Computed values

## amorphous InGaO_x (In/Ga = 1/1), O atom (bonded to 3 In and 1 Ga; to 2 In and 1 Ga without the defect; 2.85 Å from the defect) at an O vacancy holding two H (charge +2; as one H on metal and a hydroxyl; the missing O was bonded to 3 In and 1 Ga; nearest metals In at 2.0 Å, In at 2.2 Å, Ga at 2.4 Å, In at 2.8 Å and In at 3.8 Å)
LAK on r2SCAN geometries results
remark: such values missed their lab check; a learned potential made the glass
¹⁷O QCC (C_Q): 2.24 MHz

## orthorhombic Mo2C (Pbcn), cadmium diffusion by exchange with a vacancy, Mo-site substitution plus Mo vacancy, a < c < b cell convention
PBEsol on r2SCAN geometries results
remark: the same calculation in r2SCAN missed its lab check
diffusion activation energy at constant vacancy concentration: 2.58 eV